Computed values

According to ωB97M-V//ωB97X-D3(BJ), the gas-phase dissociative ionization e⁻ + B(OEt) → B⁺ + OEt + 2 e⁻ (remark: not checked against measurements; a structure keeps a stray imaginary mode) has a minimum energy thermochemically required for the reaction at 0 K of 14.53 eV. At the ωB97M-V//ωB97X-D3(BJ) level, the gas-phase electron-impact dissociative ionization SOF + e⁻ → F⁺ + SO + 2e⁻ (remark: not checked against measurements) shows a minimum energy thermochemically required for the reaction at 0 K of 21.14 eV. According to ωB97M-V//ωB97X-D3(BJ), the gas-phase dissociative ionization e⁻ + SiF2(OMe) → SiF2 + OCH3⁺ (rearranged) + 2 e⁻ (remark: not checked against measurements) has a minimum energy thermochemically required for the reaction at 0 K of 9.79 eV. At the CCSD(T)//ωB97X-D3(BJ) level, the gas-phase dissociative ionization e⁻ + SiMeCl3 → SiMeCl2⁺ + Cl + 2 e⁻ (remark: not checked against measurements) shows a minimum energy thermochemically required for the reaction at 0 K of 12.06 eV. According to PBE0-D3(BJ)//ωB97X-D3(BJ), the gas-phase dissociative ionization e⁻ + SiCpCl → SiCp + Cl⁺ + 2 e⁻ (remark: not checked against measurements) has a minimum energy thermochemically required for the reaction at 0 K of 17.43 eV. At the CCSD(T)//ωB97X-D3(BJ) level, the gas-phase dissociative electron attachment e⁻ + W(CO)(NO) → W(NO)⁻ + CO (remark: not checked against measurements; some of this molecule's thresholds have a large triples correction; spin-contaminated; a ground state's spin is unsure) shows a minimum energy thermochemically required for the reaction at 0 K of -0.31 eV. At the ωB97M-V//ωB97X-D3(BJ) level, the gas-phase dissociative electron attachment e⁻ + SnH2(NCMe) → SnH(NCMe) + H⁻ (NCMe: acetonitrile) (remark: not checked against measurements) shows a minimum energy thermochemically required for the reaction at 0 K of 1.96 eV. At the B2GP-PLYP-D3(BJ)//ωB97X-D3(BJ) level, the gas-phase DI channel e⁻ + MoOCl2 → 2e⁻ + MoCl2⁺ + O (remark: not checked against measurements) shows a minimum energy thermochemically required for the reaction at 0 K of 15.45 eV.